Si$_3$Se$_4$ (space group C2/m)
functional: r2SCAN meta-GGA
density ρ: 4.492 g/cm3
mean nearest-neighbour distance: 2.549 Å
lattice parameter a: 14.24 Å
lattice constant b: 3.628 Å
c-axis length: 6.387 Å
β angle of the conventional unit cell: 116.3 degrees

YNi$_2$P$_2$ (space group P4/nmm)
functional: rMS-RPBEl
V/N: 14.2 A^3/atom